First-principles data

Task: estimate the DFT-PBE result for SiO2 in I41/amd (at 4 GPa) (remark: doubtful: it includes the strain energy of another functional's geometry).
Answer: enthalpy with the P41212 phase taken as zero 90.49 meV atom⁻¹

Task: estimate the DFT-PBE result for ordered Hf<sub>0.75</sub>Ti<sub>0.25</sub>C in Pmmm (+2% biaxial strain in the (001) plane).
Answer: DOS within ~0.2 eV of E<sub>F</sub> 0.141 states/eV per atom

Q: What does optB88-vdW give for HfCoGa5 in P4/mmm (-0.5% biaxial strain in the (001) plane)?
A: The V/N is 16 Å3/atom.

Q: What does DFT-PBEsol give for N<sub>3</sub>NbZr<sub>2</sub> in P-3m1?
A: The V/N is 11 Å3/atom.

Q: What does DFT-PBE give for SbGaAs2 in R3m?
A: The E<sub>f</sub> is 0.0 eV per atom.

Q: What does DFT (LDA) give for KO<sub>2</sub>Sc in R-3m (-3% uniaxial strain along [1-100])?
A: The computed smallest direct gap is 3.933 eV.

Task: estimate the PET-MAD-S 1.6 (machine-learned potential) result for alpha-gallium oxide in R-3c (+3% shear strain between [0001] and [1-100]).
Answer: strain-induced change in total energy 2.245 meV atom⁻¹ and shear stress component 2.469 GPa

Q: What does DFT-PBE give for ZrHf3O8 in P2/m?
A: The ⟨d⟩ from the Hf site to its 6 NNs is 2.106 Å.